| compound | system | theory | remark | result |
|---|---|---|---|---|
| amorphous SiO<sub>2</sub> surface bearing 4.1 OH groups per nm² | reaction O-H* + Hf(OiPr)4 → O-Hf(OiPr)3* + iPrOH (Hf(OiPr)4 = tetraisopropoxohafnium), surface cell area 1.45 nm² | rev-vdW-DF2//r2SCAN+rVV10 | r2SCAN+rVV10 missed its lab check on barriers; a lower path may exist; one patch of a glass that a learned potential made; the slab has a lower form | activation barrier (from the adsorbed state) 0.31 eV; transition-state energy (relative to the separated reactants) -1.17 eV |
| Si(111) with one H on each top Si atom | etch step H2O2(g) → H2O (near the surface, with no covalent bond to it) + O (on its neighbour Si and the site's own Si), with the surface's Si-Si (the named bond) parted (the first reaction of H2O2 near the Si-Si back bond of (*Si)3SiH), 1.15 nm² supercell | HSE06-D3(BJ)//r2SCAN+rVV10 | r2SCAN+rVV10 missed its lab check on barriers; a structure isn't fully relaxed; another bond may react more easily | activation barrier (from the adsorbed state) 1.37 eV; transition-state energy (relative to the separated reactants) 1.20 eV; reverse barrier 5.62 eV; overall barrier (largest rise from any state to a later one) 1.37 eV |